{"formula": "orthorhombic AlGa2Hf3NiRu2", "sg": "Amm2, No. 38", "xc": "DFT-PBEsol", "enthalpy of formation [eV per atom]": -0.64}
{"formula": "Hf3ZrIn3", "sg": "P63/m", "xc": "DFT-PBEsol", "density of electronic states g(E) within roughly 0.4 eV on either side of the Fermi level [states/eV per atom]": 0.721, "isotropic shear modulus μ (Hill approximation) [GPa]": 39.04, "Hill-averaged Young's modulus [GPa]": 104.2, "C11 [GPa]": 161.8, "C12 [GPa]": 66.43, "C13 [GPa]": 83.09}
{"formula": "orthorhombic AlAu2Fe7Zr2", "sg": "Cmm2, No. 35", "case": "close pair", "xc": "DFT-PBEsol", "density of electronic states g(E) within roughly 0.4 eV on either side of the Fermi level [states/eV per atom]": 0.870, "spin polarization P close to the Fermi level [%]": -26.12, "total spin magnetic moment of the cell [Bohr magnetons]": 24.02, "maximum local spin moment [Bohr magnetons]": 2.000, "pair binding energy (negative = bound) [eV]": 0.256}
{"formula": "orthorhombic AgAl6NiTi4", "sg": "Imm2, No. 44", "case": "neutral Vac_{Al} center (site 3 of 6), 24-atom cell", "xc": "r²SCAN-L", "density of electronic states g(E) within roughly 0.4 eV on either side of the Fermi level [states/eV per atom]": 0.798}
{"formula": "MgSn4ZnO6", "sg": "Cm", "case": "sheet, 2 layers", "xc": "HSE06+D3", "remark": "doubtful", "E_vac − E_VBM [eV]": 5.15}
{"formula": "Rh2O3(II)-type Al2O3", "case": "Sn_{Al} center, 1 in 16", "xc": "DFT (LDA)", "total spin magnetic moment of the cell [Bohr magnetons]": 0.902, "maximum local spin moment [Bohr magnetons]": 0.336}
{"formula": "cubic PdScZn4", "sg": "F-43m, No. 216", "case": "neutral Vac_{Pd} center, 24-atom cell, from the pure elements", "xc": "DFT-PBEsol", "remark": "doubtful", "energy of formation [eV]": 2.17}
{"formula": "orthorhombic AsCa2CdSb(100) surface", "sg": "Cmc21, No. 36", "case": "6.6 Å film", "xc": "DFT-HSE06", "E_vac − E_VBM [eV]": 4.35}
{"formula": "triclinic BCdLiO3(110) surface", "sg": "P-1, No. 2", "case": "13.1 Å film", "xc": "DFT-PBEsol", "surface energy σ [J/m2]": 0.96}
{"formula": "triclinic CuC2NH2Br", "sg": "P-1, No. 2", "xc": "HISS", "calculated band gap Eg [eV]": 2.67}
{"formula": "Ca2Pt3Sn", "sg": "R-3m", "xc": "DFT (LDA)", "density of electronic states g(E) within roughly 0.4 eV on either side of the Fermi level [states/eV per atom]": 0.448}
{"formula": "tetragonal Nb6Ta(100) surface", "sg": "I4/mmm, No. 139", "case": "4.9 Å film", "xc": "DFT-r2SCAN", "surface energy σ [J/m2]": 2.39}
{"formula": "monoclinic BC4N4Tl", "sg": "C2/c, No. 15", "case": "Si_{C} center, 1 in 16", "xc": "DFT (LDA)", "remark": "doubtful: it includes the strain energy of another functional's geometry", "substitutional energy [eV]": 1.31}
{"formula": "triclinic As7GaIn7P", "sg": "P1, No. 1", "case": "neutral Vac_{In} center (site 2 of 7), 32-atom cell, from the pure elements", "xc": "SevenNet-0 (machine-learned potential)", "energy of formation [eV]": 1.73}
{"formula": "orthorhombic BiCuPd14", "sg": "Amm2, No. 38", "xc": "rev-vdW-DF2", "density of electronic states g(E) within roughly 0.4 eV on either side of the Fermi level [states/eV per atom]": 1.355}
{"formula": "Sn3S4Se2", "sg": "C2/m", "case": "sheet, 2 layers", "xc": "r²SCAN+D3(BJ)", "harmonic mean of the directional hole effective masses [m_0]": 0.382}